DFT results

formula, case, theory, remark, result
gaseous Pt(C2H4)(CO)3, name: tricarbonyl(ethylene)platinum, r2SCAN-D4//ωB97X-D3(BJ), not checked against measurements, IP_vert 8.58 eV; IE_ad 7.83 eV; adiabatic electron affinity (AEA) with the anion as a loose complex of fragments 1.34 eV; VDE of the anion (dissociated into weakly bound fragments) 1.70 eV
gaseous GeH3(NH2), name: aminogermane, ωB97M-V//ωB97X-D3(BJ), not checked against measurements, IP_vert 9.79 eV; IE_ad 9.06 eV